According to HSE06 ΔSCF on r2SCAN+rVV10 geometries, an O atom (bonded to C and Al, and to Si of the surface) of intact adsorbed AlMe2(OiPr) on amorphous SiO2 with a surface OH density of 4.1 nm⁻² (adsorbed at an areal density of 0.69/nm²) (remark: its lab check passed, but had no case like this; one small patch, and a learned potential made the glass; the surface is metastable, as it has a lower form; at best metastable, as a reacted form is lower) has an O 1s core ionization energy (relative to the vacuum level of the surface with no adsorbate, calibrated using one experimental peak) of 538.70 eV and an oxygen 1s core-electron binding energy shift (ΔCEBE) from the same level in the substrate of 0.53 eV. According to DFT-PBEsol, an ordered alloy with Ca substituting for 1 of 8 Al atoms in AlN (P6_3mc) (wurtzite structure, neutral Al7CaN8 cell of symmetry Cm, in shear on (10-10) along [-12-10], other stresses relaxed) (remark: the structure may change to another form before the highest stress; the cell distorts with no load, and only one orientation of that was followed) has a Cauchy shear stress at 21.9% shear strain of 9.99 GPa, a Cauchy shear stress at 22.8% shear strain of 9.36 GPa and a Cauchy shear stress at 24.5% shear strain of 2.22 GPa. According to r2SCAN + T-matrix and Boltzmann transport, Bi on Ga's site in zinc-blende GaAs (F-43m) (neutral, 1e20 defects/cm³) (remark: this method missed its lab check) has a lattice thermal conductivity κL at 200 K of 24.8 W/(m·K), a lattice thermal conductivity κL at 400 K of 15.0 W/(m·K) and a lattice thermal conductivity κL at 600 K of 10.8 W/(m·K). According to r2SCAN with semicore states, an O atom (bonded to 3 In and 1 Zn at 2.07 to 2.20 Å) in amorphous In-Ga-Zn oxide (In:Ga:Zn = 4:2:3) (defect-free, quenched sample 1) (remark: such values missed their lab check; a learned potential made the glass) has a ¹⁷O quadrupolar coupling constant C_Q of -1.83 MHz. According to a collision-limit estimate on r2SCAN-D4//PBE0-D3(BJ), the gas-phase reaction Fe(CO)4(thf) → Fe(CO)4 + THF (thf: tetrahydrofuran) (remark: not checked against measurements; a ground state's spin is unsure; at the collision or kT/h limit) has a log10(k∞,max/s⁻¹) at 400 °C of 13.1. At the LAK ΔSCF on r2SCAN geometries level, a Ga atom (neighbours O at 1.85, 1.88, 1.91 and 2.01 Å; H at 1.63 Å; nearest metal In at 2.98 Å; 1.63 Å from the defect) at interstitial H (charge -1; as H on metal; nearest metals Ga at 1.6 Å, In at 1.9 Å, Ga at 2.7 Å, Zn at 3.1 Å and Ga at 3.2 Å) in amorphous InGaZnO_x (In/Ga/Zn molar ratio 2/2/1) (remark: not checked against measurements; a learned potential made the glass; usually not the lowest form at this charge; without the cell's charged background, about 0.2 eV higher per unit of positive charge) shows a core-electron binding energy shift ΔCEBE of Ga 2p from the Ga mean in the defect-free film of -0.43 eV. At the DFT-r2SCAN level, an O atom (bonded to 2 In and 2 Zn; 3.72 Å from the defect) at interstitial H (charge -1; as a hydroxyl; nearest metals Zn at 2.5 Å, In at 2.7 Å, Ga at 2.8 Å, In at 2.8 Å and In at 3.0 Å) in amorphous In-Ga-Zn oxide (In:Ga:Zn = 1:3:2) (remark: such values missed their lab check; a learned potential made the glass; metals trap two of the electrons, and in HSE06 such forms are almost never as stable as charge +1; includes a lasting rearrangement of the glass) shows a ¹⁷O quadrupolar coupling constant C_Q of 2.50 MHz and an EFG asymmetry parameter η of 0.67. According to optB88-vdW//rev-vdW-DF2, the dissociation of adsorbed NH3 to adsorbed NH2 and H on Rh(111) with 1.9 preadsorbed acetylacetonate ligands per nm² (1.57 nm² cell, acac: acetylacetonate) (remark: the same calculation in rev-vdW-DF2 missed its lab check on clean surfaces' barriers; any barrier to entering the layer is left out) has an energy of the activated complex relative to the reactant in the gas phase of 0.25 eV. According to r2SCAN+rVV10, a fluorine substitutional on selenium in 2H-MoSe2 has a Bader charge on F for defect charge state q = +1 of -0.72 e, a Bader charge on F for defect charge state q = 0 of -0.73 e and a Bader charge on F for defect charge state q = -1 of -0.74 e. According to optB88-vdW on rev-vdW-DF2 geometries, an ordered monolayer of the alkyne C20H38 (R-C≡CH → RCC* + ½ H2, R = octadecyl) on pristine (111) facet of Au (remark: not checked against measurements; without the herringbone reconstruction; a small difference, which magnifies errors) has a reaction energy per additional molecule as coverage goes from 3.92 to 4.58 nm⁻² (negative if favourable) of -2.0 eV and a reaction energy per additional molecule as coverage goes from 4.58 to 5.49 nm⁻² (negative if favourable) of -1.7 eV. According to DFT-r2SCAN, oxygen at the coherent Ir(111)//Ru(0001) interphase boundary (interfacial solute density of one atom per 0.77 nm², 1:1 surface cells in coincidence at 0°, ruthenium layer strained by 0.5% and 0.5%) (remark: this method missed its lab check; an idealized interface, with no sites tried inside the Ru; the conductor would break within itself first) has a change in Griffith work of interfacial separation per solute atom (Rice-Wang, negative if embrittling), solute on the ruthenium fracture surface of -4.25 eV and a ΔW_sep (solute on the Ru fracture surface) of -0.89 J/m^2. According to DFT-HSE06, As on N's site next to As on N's site in wurtzite GaN (P63mc) (in its lowest form at each charge) (remark: not checked against measurements) has a minimum principal component of the elastic dipole tensor, charge state +1, Fermi level at the valence band maximum (positive for expansion) of 32.5 eV, a second-largest principal value of the elastic dipole tensor Pij at q = +1 with the Fermi level at the valence band edge (positive sign for expansion) of 45.7 eV and a maximum eigenvalue of the elastic dipole tensor Pij for q = +1 and EF = E_VBM (positive = expansive) of 46.3 eV. At the HSE06 ΔSCF on r2SCAN geometries level, an O atom (neighbours Ga at 1.86 Å (which has 4 O), Ga at 1.96 Å (5 O), In at 2.24 Å (6 O), Ga at 2.33 Å (5 O)) in amorphous InGaZnO_x (In/Ga/Zn molar ratio 2/1/3) (pristine, quenched model 1) (remark: not checked against measurements; a learned potential made the glass) shows a core-electron binding energy shift ΔCEBE of O 1s from the O mean in the defect-free film of 0.50 eV. At the LAK on r2SCAN geometries level, an In atom (bonded to 5 O; 2.80 Å from the defect) at interstitial H (charge -1; as a hydroxyl; nearest metals Zn at 2.4 Å, Zn at 2.4 Å, Zn at 2.6 Å, Ga at 2.7 Å and Ga at 2.8 Å) in amorphous InGaZnO_x (In/Ga/Zn molar ratio 1/3/6) (remark: such values missed their lab check, which had only other elements; a learned potential made the glass; metals trap two of the electrons, and in HSE06 such forms are almost never as stable as charge +1; includes a lasting rearrangement of the glass) shows a ¹¹⁵In NMR quadrupolar coupling parameter C_Q of 133 MHz. According to DFT-r2SCAN, a niobium substitutional on gallium in GaInZnO4 (R3m) has a Bader charge on Nb for defect charge state q = +2 of 2.81 e. At the DFT-r2SCAN level, interstitial Zn in zinc-blende SiGe (F-43m) (an ordered alloy, in the lowest form on its migration path) (remark: a rival form or path lies close; not checked against measurements) shows an isotropic elastic dipole in charge state +2 with the Fermi level at the VBM (positive for lattice expansion) of 7.2 eV. At the DD-PBE0 level, interstitial O in amorphous Ga-Zn oxide (Ga:Zn = 2:1) (at a site where it rests at charge 0 as a peroxide ion, with O bonded to Ga at 1.89 Å, Zn at 2.10 Å, and O bonded to Ga at 1.95 Å, Zn at 2.16 Å, Zn at 2.22 Å, Fermi level at the conduction band minimum, against ½O2) (remark: a learned potential made the glass; not checked against measurements, and a related check on crystals missed; a single hole may be bound too weakly; one site in one model) shows a defect formation energy, q = -1 of -0.78 eV. According to r2SCAN+rVV10, a (001)-oriented SrMoO3/P4mm-BaTiO3/SrMoO3 heterostructure with SrO-terminated electrodes under short-circuit boundary conditions (17 cation planes thick, ending in TiO2, cubic perovskite SrMoO3 strained to fit the film, abrupt single-domain model, planes counted from the interface that the polarization points away from) (remark: not checked against measurements) has a polar cation–anion offset (out of plane, cation plane no. 7) of 0.11 Å, a polar cation–anion offset (out of plane, cation plane no. 8) of 0.09 Å, a polar cation–anion offset (out of plane, cation plane no. 9) of 0.11 Å, a polar cation–anion offset (out of plane, cation plane no. 10) of 0.08 Å, a polar cation–anion offset (out of plane, cation plane no. 11) of 0.10 Å and a polar cation–anion offset (out of plane, cation plane no. 12) of 0.08 Å. At the r2SCAN+rVV10 level, one CH4 molecule in organosilicate glass (SiCOH) with CH3/Si = 2/3 (Si27C18O45H54 model) (in the limiting constriction of one cell, whose centre lies 1.69 Å from the nearest atom of the undistorted network, shortest contact 2.03 Å for H···H) (remark: not checked against measurements; the glass is a bond-switching model) shows a permeation energy barrier ΔE_perm (top of the easiest pathway through the glass, with the free gas as zero) of 0.61 eV, a migration energy Em (deepest site to the peak of the lowest-barrier path across the glass) of 0.82 eV and a zero-point energy (ZPE) correction to the energy barrier for permeation of 0.08 eV. According to HSE06 on r2SCAN geometries, an O vacancy (charge +1) in glassy Ga2O3 (remark: not checked against measurements; a learned potential made the glass; such forms are almost never the stable ones; some sites may ionize in a larger cell; some sites aren't minima in HSE06) has a standard deviation of the full EPR spectrum due to In, Ga and H hyperfine coupling, averaged over 35 sites of 112.5 mT, a minimum standard deviation of the full EPR spectrum due to In, Ga and H hyperfine coupling among 35 sites of 54.8 mT, a maximum standard deviation of the full EPR spectrum due to In, Ga and H hyperfine coupling among 35 sites of 216.7 mT and a 1σ scatter over 35 sites in the square root of the second central moment of the full ESR spectrum from In, Ga and H hyperfine splittings of 39.4 mT. According to PBE0-D3(BJ), the gas-phase reaction MgCp(OtBu) → MgCp + OtBu has a d(Mg-O) to the leaving ligand in the reactant of 1.766 Å, a total bond order to the leaving ligand (Wiberg-Mayer analysis) of 0.33, an inverse compliance constant of the breaking bond of 338 N/m, a q_Bader(LG), reactant (LG = leaving group) of -0.89 e and an electronic dissociation energy to unrelaxed fragments of 393 kJ/mol. At the DFT-r2SCAN level, Pca2₁ ZrO2 (+3% biaxial strain relative to the polar phase's (111) plane, lowest-energy orientation for this phase) (remark: not checked against measurements) shows an energy relative to the polar o-phase (Pca2_1) film of 0.0 meV per formula unit. According to transition-state theory on rev-vdW-DF2//r2SCAN+rVV10, HfCl4 adsorbed on a full inhibitor layer of HCOOH (bound by HCOOH + OH* → CHO2* + H2O; 6.7 per nm²), less one molecule per cell, on OH-terminated amorphous HfO2 (6.7 OH nm⁻²) (supercell area of 1.19 nm²) (remark: not checked against measurements; one patch of a glass that a learned potential made; with estimated vibrations) has an Arrhenius desorption activation energy of the intact molecule at 250 °C of 1.07 eV, a log10 k_des (k_des in s⁻¹) for desorption of the intact molecule at 150 °C of 5.5, a log10 k_des (k_des in s⁻¹) for desorption of the intact molecule at 250 °C of 7.9 and a log10 k_des (k_des in s⁻¹) for desorption of the intact molecule at 350 °C of 9.6. At the HSE06 on r2SCAN geometries level, an In atom (bonded to 5 O and 1 H; to 5 O without the defect; 2.04 Å from the defect) at interstitial H (charge -1; as H on metal; nearest metals In at 1.8 Å, In at 2.0 Å, In at 2.9 Å, In at 2.9 Å and In at 3.0 Å) in In-Zn-O in the amorphous phase (In:Zn at. ratio 1:1) (remark: such values missed their lab check, which had only other elements; a learned potential made the glass; usually not the lowest form at this charge) shows a ¹¹⁵In NMR quadrupolar coupling parameter C_Q of 176 MHz.